r2SCAN gives a Ga atom (bonded to 4 O; 3.85 Å from the defect) at an O vacancy holding one H (charge -1; as H on metal; the missing O was bonded to 1 In and 2 Ga; nearest metals In at 1.9 Å, Ga at 2.0 Å, Ga at 2.8 Å, Ga at 3.5 Å and Ga at 3.6 Å) in amorphous In-Ga oxide (In:Ga = 1:5) (remark: such values missed their lab check; a learned potential made the glass; it may ionize in a larger cell; metals trap two of the electrons, and in HSE06 such forms are almost never as stable as charge +1) a quadrupole coupling C_Q of ⁷¹Ga of -11.8 MHz and a field-gradient asymmetry η of 0.63.
r2SCAN predicts that an interstitial Mn atom in monoclinic GaAl7N8 (space group Cm, no. 8) (alloy with an ordered atomic arrangement) has a distance from the Mn atom to its nearest neighbour, N (charge +4) of 1.83 Å, a distance from the Mn atom to its nearest neighbour, N (charge +3) of 1.98 Å, a distance from the Mn atom to its nearest neighbour, N (charge +1) of 2.13 Å, a distance from the Mn atom to its nearest neighbour, N (charge 0) of 1.89 Å and a distance from the Mn atom to its nearest neighbour, N (charge -2) of 1.88 Å.
RPBE ΔSCF on r2SCAN+rVV10 geometries predicts that a Cl atom (in Cl2Hf; bonded to Hf, and to 2 Ti of the surface; one of 2 alike) of reacted HfCl4 (split into Cl2Hf (on Ti) and 2 × Cl (on Ti)) on adsorbate-free Ti (0001) facet (coverage 0.84 × 10¹⁴ cm⁻²) (remark: not checked against measurements; other products may be lower) has a core-level Cl 2p3/2 binding-energy shift (relative to Cl bonded to Hf in gaseous HfCl4, after adding the adsorbate-free surface's work function) of -1.97 eV.
HSE06 on r2SCAN geometries predicts that a Ga atom (bonded to 4 O at 1.83 to 1.87 Å) in a-In–Ga–Zn–O with cation ratio In:Ga:Zn = 2:3:1 (pristine structure from quench run 6) (remark: such values missed their lab check; a learned potential made the glass) has a quadrupole coupling C_Q of ⁷¹Ga of 7.5 MHz.
DD-PBE0 on HSE06 geometries predicts that a defect pair of an interstitial H atom and an Al-for-Zr substitution in HfZrO4 (space group Pc, no. 7) (polar orthorhombic phase, Hf and Zr in alternate (001) planes, charge +1, spin 1/2, about C1 symmetry, nucleus: O with 1 Al at 1.97 Å, 2 Hf at 2.16 to 2.27 Å and 1 Zr at 2.39 Å, 2.53 Å from the atom with the most spin) (remark: a lower, rearranged state exists) has an isotropic ¹⁷O hyperfine coupling a of -3.73 MHz, an axial ¹⁷O hyperfine coupling b (A∥ = a + 2b) of -3.90 MHz, a quadrupole coupling eQVzz/h of ¹⁷O of -1.30 MHz and a net spin on the atom (in its Voronoi cell) of 0.021 electrons.
PBEsol on HSE06 geometries gives Zn on La's site in hexagonal La2O3 (space group P-3m1) (charge 0, spin 1/2, about Cs symmetry, nucleus: Zn with 4 O at 2.00 to 2.11 Å, part of the defect, 3.33 Å from the atom with the most spin) (remark: a lower, rearranged state exists; the isotropic part lacks core polarization) an isotropic ⁶⁷Zn hyperfine coupling a of -1.97 MHz and an axial ⁶⁷Zn hyperfine coupling b (A∥ = a + 2b) of 0.13 MHz.
r2SCAN gives layered hexagonal (held flat) Al0.67Sc0.33N with P on 2.08% of the anion sites (stress-free, one quasi-random Al32Sc16PN47 cell) (remark: the same calculation in HSE06 missed its lab check) a computed band gap (counting any defect levels) of 1.60 eV.
binary-encounter-Bethe (BEB) theory on Hartree-Fock orbitals with an ωB97M-V threshold predicts that gaseous AlMe(NMe2) (name: (dimethylamido)(methyl)aluminium) (remark: this method missed its lab check) has a peak total electron-impact ionization cross section of 14.2 Å².
LDA + Kubo-Greenwood on PBEsol geometries gives randomly placed Co atoms on Si sites in cubic CoSi2 (space group Fm-3m, no. 225) (5.8 per 100 lattice sites, i.e. 9% of the Si sublattice, ferromagnetic initialization, static lattice, directionally averaged, two-current model) (remark: spin mixing could raise it) a residual resistivity of 123 μΩ cm and a residual resistivity per defect concentration of 21 μΩ cm per % of sites.
rev-vdW-DF2//r2SCAN+rVV10 gives the reaction H(g) + F* → HF(g) (abstraction by a radical) at a surface Si atom on 4H-SiC(11-20) that is otherwise covered with H (next to an H-covered C atom, in-plane cell area 1.07 nm²) (remark: r2SCAN+rVV10 missed its lab check on barriers; a barrierless path may exist; a lower path may exist) an activation barrier (from the adsorbed state) of 1.26 eV, a transition-state energy (relative to the separated reactants) of 1.19 eV, a reverse barrier (from the adsorbed products) of 1.01 eV and an overall barrier (largest rise from any state to a later one, desorption included) of 1.26 eV.
PBEsol predicts that the band of the scissor of NH2 bonded to Si (2 modes per cell) at the reacting site before the step N-H* + SiMe3Cl → N-SiMe3* + HCl on β-Si3N4(0001) surface terminated with 6.0 NH2 and 6.0 NH per nm² (cell area 1.5 nm²) (remark: not checked against measurements; rough, from few k-points) has an infrared intensity (per cell, summed over both in-plane directions) of 20 km/mol.
LAK on r2SCAN geometries gives an O atom (bonded to 3 In; 3.11 Å from the defect) at an O vacancy (charge 0; the missing O was bonded to 1 In and 2 Ga; nearest metals Ga at 1.5 Å, In at 1.9 Å, Ga at 2.4 Å, In at 3.2 Å and Ga at 3.6 Å) in amorphous In-Ga oxide (In:Ga = 1:2) (remark: such values missed their lab check; a learned potential made the glass) a quadrupole coupling C_Q of ¹⁷O of 3.79 MHz.
r2SCAN ΔSCF on r2SCAN+rVV10 geometries gives a surface Zr atom (bonded to 6 O, and to C of the adsorbate; 0.9 Å below the adsorbate-free surface's top heavy atom) beside intact adsorbed ZnEt2 on bare monoclinic ZrO2(-111) (coverage 0.75 per nm²) (remark: its lab check passed, but had no case like this; its calibration, in a metal, may not carry over; less sure for a transition metal in a compound) a core-level Zr 3d5/2 binding energy (from the vacuum level of the adsorbate-free surface, calibrated to one measured line) of 186.70 eV.
harmonic transition-state theory on r2SCAN+rVV10//rev-vdW-DF2 gives the reaction Al(CH3CH(CH2)CH3)3Br* → Al(CH3CH(CH2)CH3)2Br* + CH3CH(CH2)CH3* on Al-terminated D023-ZrAl3(110) (remark: the same calculation in rev-vdW-DF2 missed its lab check on barriers; only an estimate, as no saddle converged) a log10 of the forward rate constant in s⁻¹ (200 °C) of 8.9, a log10 of the forward rate constant in s⁻¹ (300 °C) of 9.6, a log10 of the forward rate constant in s⁻¹ (400 °C) of 10.0 and a log10 of the backward rate constant in s⁻¹ (300 °C, per site at unit coverages) of 3.7.
RPBE//rev-vdW-DF2 predicts that NH3 on acac-precovered Ru(10-15) (1.8 acac/nm²) (1.69 nm² cell, acac: acetylacetonate) (remark: the same calculation in rev-vdW-DF2 missed its lab check on clean surfaces; the clean surface's cell may differ in width) has a change in adsorption energy from the clean surface (positive if weaker) of -0.01 eV.
r2SCAN gives cubic CdSe (space group F-43m, no. 216) (under [100] uniaxial tensile stress) (remark: not checked against measurements; approximate; only a few wavevectors were tested) a true stress at the first instability (an elastic one) of 11.3 GPa and an engineering tensile strain at the first instability of 26.0 %.
harmonic transition-state theory on RPBE//rev-vdW-DF2 gives chd* → cyclo[CH2CHCHCHCHCH]* + H* on Mo(110) with 10.7 F nm⁻² preadsorbed (1.12 nm² cell, chd: 1,3-cyclohexadiene) (remark: the layer rearranges into a higher form than its reference, and a lower one may exist; the layer has a lower arrangement that the search missed; may be too fast, as any rise to the separated fragments isn't counted) a log10 of the forward rate constant in s⁻¹ (200 °C) of 10.9, a log10 of the forward rate constant in s⁻¹ (300 °C) of 11.3 and a log10 of the forward rate constant in s⁻¹ (400 °C) of 11.6.
r2SCAN predicts that a defect pair of a Si-for-B substitution and an O-for-N substitution in cubic BN (space group F-43m, no. 216) (q = 0) has a Bader charge of B (mean over 3 atoms 3.0 Å from the defect's centre) of 2.20 e, a Bader charge of N (mean over 2 atoms 3.0 Å from the defect's centre) of -2.21 e and a Bader charge of B (mean over 2 atoms 4.2 Å from the defect's centre) of 2.20 e.
LAK on r2SCAN geometries predicts that a Ga atom (bonded to 5 O; 3.97 Å from the defect) at interstitial H (charge +1; as a hydroxyl; nearest metals In at 2.3 Å, In at 2.5 Å, In at 2.8 Å, In at 2.8 Å and In at 2.8 Å) in amorphous oxide of In and Ga in the atomic ratio 2:1 (remark: such values missed their lab check; a learned potential made the glass) has a quadrupole coupling C_Q of ⁷¹Ga of -16.0 MHz.
r2SCAN+rVV10 gives the etch step (*Si)(*SiH)2Si• + Cl2(g) → (*Si)(*SiH)2SiCl + Cl(g) (the dangling bond taking Cl from Cl2) on Si(110) with a monolayer of H (one on each outermost Si atom) (1.25 nm² surface cell) (remark: this method missed its lab check on barriers; no saddle was found; other bonds change too; semilocal DFT tends to lower or remove radicals' barriers; the barrier from the intact adsorbed state is unknown) an overall barrier (largest rise from any state to a later one, desorption included) of 1.72 eV.
r2SCAN+rVV10 gives the band of the bend of OH bonded to Si (mixed with the Si-O stretch of OH bonded to Si; one mode per cell) at the reacting site before the step O-Hf(C5H5)(NMe2)(OH)* + H2O → O-Hf(C5H5)(OH)2* + HNMe2 (earlier: HfCp(NMe2)3 binds at O-H and loses NMe2 as HNMe2, then H2O replaces the grafted group's NMe2 with OH, releasing HNMe2) on α-cristobalite SiO2(101) with 4.9 single silanols per nm² (1.6 nm² cell) (remark: not checked against measurements) an infrared intensity (per cell, field normal to the surface) of 87 km/mol.
LAK with a full core hole on r2SCAN geometries gives an O atom (neighbours Zn at 2.04 Å (which has 4 O), In at 2.07 Å (6 O), In at 2.24 Å (5 O), In at 2.29 Å (5 O); 2.71 Å from the defect) at an O vacancy (charge 0; the missing O was bonded to 3 In; nearest metals In at 1.3 Å, In at 1.9 Å, In at 2.6 Å, In at 3.6 Å and Zn at 3.8 Å) in a-In–Ga–Zn–O with cation ratio In:Ga:Zn = 3:1:2 (remark: such values missed their lab check; a learned potential made the glass) a shift of the onset of the O K-edge absorption (relative to the same atom without the defect) of -0.73 eV and a shift of the centroid of the O K-edge absorption (relative to the same atom without the defect) of -0.01 eV.
r2SCAN predicts that an O atom (bonded to 4 In; 3.54 Å from the defect) at interstitial H (charge -1; as a hydroxyl; nearest metals Zn at 2.4 Å, Zn at 2.5 Å, Zn at 2.6 Å, Zn at 2.8 Å and In at 3.3 Å) in amorphous In-Zn oxide (In:Zn = 1:1) (remark: such values missed their lab check; a learned potential made the glass; it may ionize in a larger cell; metals trap two of the electrons, and in HSE06 such forms are almost never as stable as charge +1) has a quadrupole coupling C_Q of ¹⁷O of 2.67 MHz and a field-gradient asymmetry η of 0.86.
rev-vdW-DF2 gives Al(C2H5)3 adsorbed on an aluminum-terminated Al3Ta(110) slab precovered with 17.9 tantalum atoms per nm² (surface cell area 1.4 nm²) (remark: an adsorbed state may be short-lived; it may split as it lands) a shortest bond from adsorbate Al to surface Ta of 2.72 Å, a shortest bond from adsorbate C to surface Ta of 2.37 Å, a shortest bond from adsorbate H to surface Ta of 2.18 Å, a longest Al-C bond length within the adsorbate of 2.27 Å and a C-C bond length within the adsorbate of 1.53 Å.
ωB97X-D3(BJ) predicts that the gas-phase protolysis Ti(OH)3Cl + H2O → Ti(OH)4 + HCl has an activation entropy at 298 K and 1 bar (from separated reactants, singlet path) of -153.6 J/(mol K) and a zero-point contribution to the activation enthalpy (from separated reactants, singlet path) of -2.7 kJ/mol.
r2SCAN molecular dynamics predicts that a recoiling Ga atom in InGaAs2 (CuAu-ordered zinc blende structure, bonded to 4 As, 144-atom cell at 0 K, kicked along [-0.75 1 0.93], 65° from pointing at a bonded neighbour, on a line that passes 2.0 Å from the In atom 3.6 Å ahead, one trajectory after a recoil of 8.29 eV) has a distance of the struck atom from its site (at 58.42 fs) of 2.36 Å, a distance of the struck atom from its site (at 89.14 fs) of 3.11 Å, a distance of the struck atom from its site (at 135.65 fs) of 3.84 Å, a distance of the struck atom from its site (at 195.65 fs) of 4.51 Å, a distance of the struck atom from its site (at 293.15 fs) of 4.79 Å and a distance of the struck atom from its site (at 435.65 fs) of 4.99 Å.
r2SCAN+rVV10 predicts that a Cl atom (bonded to In of the surface) of reacted Si2Cl6 (split into Cl5Si2 (on P) and Cl (on In)) on InP(110) (clean surface) (coverage 0.68 × 10¹⁴ cm⁻²) (remark: other products may be lower) has a bond length Cl-In (to the surface) of 2.39 Å and a height above the adsorbate-free surface's top heavy atom of 1.7 Å.
r2SCAN+rVV10 predicts that a shorted capacitor of polar (Pca21) HfO2 (001) between Ti-ended TiN(111) electrodes (8 cation planes thick, rock-salt TiN strained to fit the film, abrupt single-domain model, polarization counted from cubic fluorite, with 1/2 O removed and 1/2 F added for each outermost cation at its top interface, polarized away from the top interface, planes counted from the interface that the polarization points away from) (remark: not checked against measurements) has a mean cation Bader charge in cation plane 7 of 2.64 e and a mean cation Bader charge in cation plane 8 of 1.90 e.
HSE06 predicts that a defect pair of an interstitial H atom and a Zn-for-In substitution in bixbyite In2O3 (space group Ia-3, no. 206) (lowest-energy configuration for each charge state) (remark: not checked against measurements) has a lowest principal value of the elastic dipole (positive if it expands the crystal) (charge 0) of -3.9 eV, a middle principal value of the elastic dipole (positive if it expands the crystal) (charge 0) of -1.9 eV and a highest principal value of the elastic dipole (positive if it expands the crystal) (charge 0) of 1.6 eV.
transition-state theory on PBEsol gives an isolated Ir adatom on Al(111) under 1.5% biaxial tensile strain (remark: not checked against measurements; the adatom is metastable, as it's lower once it enters or rearranges the surface; it's partly embedded in the top layer; the prefactor is assumed, and may be tenfold off) a rate per path of hopping in the easiest direction (25 °C) of 50000 s⁻¹, a rate per path of hopping in the easiest direction (100 °C) of 2.6e+06 s⁻¹, a rate per path of hopping in the easiest direction (250 °C) of 2.6e+08 s⁻¹ and a rate per path of hopping in the easiest direction (400 °C) of 3.6e+09 s⁻¹.
HISS gives an O vacancy near the interface of amorphous HfO2 on monolayer WS2 (6.1 Å into the amorphous HfO2 from interface 2, at a site bonded to 3 Hf) (remark: one site in one model; a nearby site is lower; a lower state of another sort isn't counted; not converged with the cell's size; a lower structure may be missing; the same calculation in HSE06 missed its lab check) an effective correlation energy U (charge +1) of -0.51 eV.
DD-PBE0 on HSE06 geometries predicts that a defect pair of a Ti-for-Al substitution and a Si-for-Al substitution in wurtzite AlN (space group P6_3mc, no. 186) (charge -1, spin 3/2, about C1 symmetry, nucleus: N with 4 Al at 1.85 to 1.91 Å, 3.51 Å from the atom with the most spin) has an isotropic ¹⁴N hyperfine coupling a of 15.2 MHz, an axial ¹⁴N hyperfine coupling b (A∥ = a + 2b) of 0.91 MHz, a quadrupole coupling eQVzz/h of ¹⁴N of -0.20 MHz and a net spin on the atom (in its Voronoi cell) of 0.081 electrons.